{"formula": "bare (0001) face of ruthenium", "case": "reaction [C4H9S]* + Ti(NMe2)4 → NMe2* + [C4H9S]Ti(NMe2)3 (Ti(NMe2)4 = tetrakis(dimethylamido)titanium) at a full inhibitor layer of butanethiol (bound by BuSH → C4H9S* + ½ H2; 5.7 per nm²), less one molecule per cell,, A = 1.57 nm², P = 10 Pa", "xc": "transition-state theory on rev-vdW-DF2//r2SCAN+rVV10", "remark": "not checked against measurements; from a constrained structure, not a true saddle; the final products' energy is unknown; with estimated vibrations", "log10 of the net rate per site in s⁻¹ at 150 °C, for this reaction in the absence of competing ones": -52.4, "log10 of the net rate per site in s⁻¹ at 250 °C, for this reaction in the absence of competing ones": -43.7, "log10 of the net rate per site in s⁻¹ at 350 °C, for this reaction in the absence of competing ones": -37.8}
{"formula": "amorphous HfO2 with 6.7 OH per nm²", "case": "reaction O-H* + Hf(MeCp)2Me2 → O-Hf(MeCp)Me2* + MeCpH (Hf(MeCp)2Me2 = dimethylbis(methylcyclopentadienyl)hafnium), 1.19 nm² cell, gas at 10 Pa", "xc": "transition-state theory on HSE06-D3(BJ)//r2SCAN+rVV10", "remark": "r2SCAN+rVV10 missed its lab check on sticking probabilities; a lower path may exist; crowded by its periodic images; one patch of a glass that a learned potential made; with estimated vibrations", "log10 of the net rate per site in s⁻¹ at 150 °C, for this reaction in the absence of competing ones": -6.0, "log10 of the net rate per site in s⁻¹ at 250 °C, for this reaction in the absence of competing ones": -2.6, "log10 of the net rate per site in s⁻¹ at 350 °C, for this reaction in the absence of competing ones": -1.5, "log10 of the net rate per site in s⁻¹ at 450 °C, for this reaction in the absence of competing ones": -1.6}
{"formula": "amorphous TiO2 with 4.1 OH per nm²", "case": "reaction O-H* + RuCpEt(CO)2 → O-RuEt(CO)2* + CpH (RuCpEt(CO)2 = dicarbonyl(cyclopentadienyl)(ethyl)ruthenium), 1.46 nm² cell, gas at 10 Pa", "xc": "transition-state theory on r2SCAN+rVV10", "remark": "this method missed its lab check on sticking probabilities; a higher saddle may lie on the way; one patch of a glass that a learned potential made; with estimated vibrations", "log10 of the net rate per site in s⁻¹ at 150 °C, for this reaction in the absence of competing ones": -8.6, "log10 of the net rate per site in s⁻¹ at 250 °C, for this reaction in the absence of competing ones": -6.7, "log10 of the net rate per site in s⁻¹ at 350 °C, for this reaction in the absence of competing ones": -5.4, "log10 of the net rate per site in s⁻¹ at 450 °C, for this reaction in the absence of competing ones": -4.4}
{"formula": "amorphous SiO₂ surface with an OH density of 4.1 nm⁻²", "case": "reaction [C6H5O3P]H* + MoCl5 → [C6H5O3P]MoCl4* + HCl at a full inhibitor layer of phenylphosphonic acid (bound by PhPO3H2 + OH* → PC6H6O3* + H2O; 3.4 per nm²), A = 1.45 nm², P = 10 Pa", "xc": "transition-state theory on HSE06-D3(BJ)//r2SCAN+rVV10", "remark": "not checked against measurements; a chelated product may be lower; from a constrained structure, not a true saddle; one patch of a glass that a learned potential made; the products lie above the transition state; the slab has a lower form; with estimated vibrations", "log10 of the net rate per site in s⁻¹ at 250 °C, for this reaction in the absence of competing ones": -4.8, "log10 of the net rate per site in s⁻¹ at 400 °C, for this reaction in the absence of competing ones": -3.4, "log10 of the net rate per site in s⁻¹ at 550 °C, for this reaction in the absence of competing ones": -2.5}
{"formula": "clean TiN (100) facet", "case": "reaction Ru(PhEt)(Et-chd) → Ru(PhEt)* + Et-chd* (Ru(PhEt)(Et-chd) = (1-ethyl-1,4-cyclohexadiene)(ethylbenzene)ruthenium) at a full inhibitor layer of pyridine (bound by pyridine → C5H4N* + ½ H2; 4.5 per nm²), A = 1.78 nm², P = 10 Pa", "xc": "transition-state theory on rev-vdW-DF2//r2SCAN+rVV10", "remark": "not checked against measurements; a structure isn't fully relaxed; a surface atom is drawn up, over an unknown barrier; from a constrained structure, not a true saddle; its electronic state is in doubt; the final products' energy is unknown; with estimated vibrations", "log10 of the net rate per site in s⁻¹ at 150 °C, for this reaction in the absence of competing ones": -80.7, "log10 of the net rate per site in s⁻¹ at 250 °C, for this reaction in the absence of competing ones": -65.5, "log10 of the net rate per site in s⁻¹ at 350 °C, for this reaction in the absence of competing ones": -55.2}
{"formula": "bare (111) face of copper", "case": "reaction RuO4 → RuO3* + O* at a full inhibitor layer of butylamine (bound by BuNH2 → C4H10N* + ½ H2; 6.1 per nm²), less one molecule per cell,, A = 1.48 nm², P = 10 Pa", "xc": "transition-state theory on r2SCAN+rVV10", "remark": "not checked against measurements; from a constrained structure, not a true saddle; the product can fall back, so it assumes a further step that takes 1 s; with estimated vibrations", "log10 of the net rate per site in s⁻¹ at 150 °C, for this reaction in the absence of competing ones": -5.9, "log10 of the net rate per site in s⁻¹ at 250 °C, for this reaction in the absence of competing ones": -4.6, "log10 of the net rate per site in s⁻¹ at 350 °C, for this reaction in the absence of competing ones": -3.8}
{"formula": "amorphous Al₂O₃ surface with an OH density of 7.2 nm⁻²", "case": "reaction O-H* + MoO2Cl2 → O-MoO2Cl* + HCl at a full inhibitor layer of CF3C2H4SH (bound by CF3C2H4SH + OH* → C3H4SF3* + H2O; 2.7 per nm²), A = 1.11 nm², P = 10 Pa", "xc": "transition-state theory on ωB97M-V//r2SCAN+rVV10", "remark": "not checked against measurements; an unconfirmed saddle; one patch of a glass that a learned potential made; the separated products may be too high; the slab has a lower form; with estimated vibrations", "log10 of the net rate per site in s⁻¹ at 250 °C, for this reaction in the absence of competing ones": -1.2, "log10 of the net rate per site in s⁻¹ at 400 °C, for this reaction in the absence of competing ones": -1.0, "log10 of the net rate per site in s⁻¹ at 550 °C, for this reaction in the absence of competing ones": -0.8}
{"formula": "amorphous Si₃N₄ surface with 4.3 NH₂ nm⁻² and 4.3 NH nm⁻²", "case": "reaction [C2H3O2]* + Mo(MeCp)(CO)2(NO) → [C2H3O2]Mo(MeCp)(CO)(NO)* + CO (Mo(MeCp)(CO)2(NO) = dicarbonyl(methylcyclopentadienyl)(nitrosyl)molybdenum) at a full inhibitor layer of acetic acid (bound by AcOH + NH2* → C2H3O2* + NH3; 4.3 per nm²), A = 1.16 nm², P = 10 Pa", "xc": "transition-state theory on HSE06-D3(BJ)//r2SCAN+rVV10", "remark": "not checked against measurements; an unconfirmed saddle; its edge-sharing tetrahedra may be unusually reactive; one patch of a glass that a learned potential made; the slab has a lower form; with estimated vibrations", "log10 of the net rate per site in s⁻¹ at 150 °C, for this reaction in the absence of competing ones": -16.3, "log10 of the net rate per site in s⁻¹ at 250 °C, for this reaction in the absence of competing ones": -13.5, "log10 of the net rate per site in s⁻¹ at 350 °C, for this reaction in the absence of competing ones": -11.6}
{"formula": "a-Si₂N₂O with mixed termination (1.7 NH₂ + 3.4 OH + 3.4 NH per nm²)", "case": "reaction Ru(tmm)(CO)3 → Ru(tmm)(CO)2* + CO (Ru(tmm)(CO)3 = tricarbonyl(trimethylenemethane)ruthenium) at a full inhibitor layer of (dimethylamino)trimethylsilane (bound by SiMe3(NMe2) + H* → SiC3H9* + C2H7N; 2.5 per nm²), A = 1.18 nm², P = 10 Pa", "xc": "transition-state theory on rev-vdW-DF2//r2SCAN+rVV10", "remark": "not checked against measurements; a spectator ligand has slipped on or left its metal; from a constrained structure, not a true saddle; its edge-sharing tetrahedra may be unusually reactive; one patch of a glass that a learned potential made; the slab has a lower form; with estimated vibrations", "log10 of the net rate per site in s⁻¹ at 150 °C, for this reaction in the absence of competing ones": -30.1, "log10 of the net rate per site in s⁻¹ at 250 °C, for this reaction in the absence of competing ones": -24.3, "log10 of the net rate per site in s⁻¹ at 350 °C, for this reaction in the absence of competing ones": -20.4}
{"formula": "bare W(110)", "case": "reaction HfCl4 → HfCl3* + Cl* at a full inhibitor layer of trichloro(propyl)silane (bound by Si(nPr)Cl3 → SiC3H7* + 3 Cl*; 1.3 per nm²), less one molecule per cell,, 1.48 nm² cell, gas at 10 Pa", "xc": "transition-state theory on r2SCAN+rVV10", "remark": "not checked against measurements; the product can fall back, so it assumes a further step that takes 1 s; with estimated vibrations", "log10 of the net rate per site in s⁻¹ at 150 °C, for this reaction in the absence of competing ones": 0.2, "log10 of the net rate per site in s⁻¹ at 250 °C, for this reaction in the absence of competing ones": 0.2, "log10 of the net rate per site in s⁻¹ at 350 °C, for this reaction in the absence of competing ones": 0.3}
{"formula": "4H-SiC(0001) surface with each outermost Si atom capped by a single H", "case": "reaction Si-H* + MoOCl4 → Si-MoOCl3* + HCl, A = 0.98 nm², P = 10 Pa", "xc": "transition-state theory on HSE06-D3(BJ)//r2SCAN+rVV10", "remark": "r2SCAN+rVV10 missed its lab check on sticking probabilities; a lower path may exist; a spin crossing wasn't calculated; a structure isn't fully relaxed; an electron probably moves on adsorption; its electronic state is in doubt; on the hexagonally stacked one of this polytype's two terraces; the product isn't quite the equation's; with estimated vibrations", "log10 of the net rate per site in s⁻¹ at 150 °C, for this reaction in the absence of competing ones": -24.8, "log10 of the net rate per site in s⁻¹ at 250 °C, for this reaction in the absence of competing ones": -20.2, "log10 of the net rate per site in s⁻¹ at 350 °C, for this reaction in the absence of competing ones": -17.1, "log10 of the net rate per site in s⁻¹ at 450 °C, for this reaction in the absence of competing ones": -14.9}
{"formula": "OH-covered Cu₂O(100) (5.6 bridging OH per nm²), a model for native Cu oxide", "case": "reaction O-H* + MoCl5 → O-MoCl4* + HCl, A = 1.43 nm², P = 10 Pa", "xc": "transition-state theory on r2SCAN+rVV10", "remark": "this method missed its lab check on sticking probabilities; a lower path may exist; an electron probably moves on adsorption; includes a rearrangement of the surface", "log10 of the net rate per site in s⁻¹ at 150 °C, for this reaction in the absence of competing ones": 4.2, "log10 of the net rate per site in s⁻¹ at 250 °C, for this reaction in the absence of competing ones": 4.1, "log10 of the net rate per site in s⁻¹ at 350 °C, for this reaction in the absence of competing ones": 4.1, "log10 of the net rate per site in s⁻¹ at 450 °C, for this reaction in the absence of competing ones": 4.1}
{"formula": "bare Mo(110)", "case": "reaction HfCl4 → HfCl4* (between the inhibitors) at a full inhibitor layer of trimethoxy(propyl)silane (bound by Si(nPr)(OMe)3 → SiC5H13O2* + CH2O* + ½ H2; 2.0 per nm²), less one molecule per cell,, 1.54 nm² cell, gas at 10 Pa", "xc": "transition-state theory on r2SCAN+rVV10", "remark": "not checked against measurements; from a constrained structure, not a true saddle; the top may be a constrained point on the way into the layer; with estimated vibrations", "log10 of the net rate per site in s⁻¹ at 150 °C, for this reaction in the absence of competing ones": -9.7, "log10 of the net rate per site in s⁻¹ at 250 °C, for this reaction in the absence of competing ones": -5.3, "log10 of the net rate per site in s⁻¹ at 350 °C, for this reaction in the absence of competing ones": -2.3}
{"formula": "disordered RuO2 layer on Ru(0001), with 3.8 OH per nm² (a model of ruthenium's native oxide)", "case": "reaction MoCl5 → MoCl4* + Cl*, 1.57 nm² cell, gas at 10 Pa", "xc": "transition-state theory on optB88-vdW//r2SCAN+rVV10", "remark": "r2SCAN+rVV10 missed its lab check on sticking probabilities; a lower path may exist; includes a change of the surface's moments; includes a rearrangement of the surface; its electronic state is in doubt; one patch of a glass that a learned potential made; other bonds change too; the product can fall back, so it assumes a further step that takes 1 s", "log10 of the net rate per site in s⁻¹ at 150 °C, for this reaction in the absence of competing ones": 0.3, "log10 of the net rate per site in s⁻¹ at 250 °C, for this reaction in the absence of competing ones": 0.2, "log10 of the net rate per site in s⁻¹ at 350 °C, for this reaction in the absence of competing ones": 0.1, "log10 of the net rate per site in s⁻¹ at 450 °C, for this reaction in the absence of competing ones": 0.1}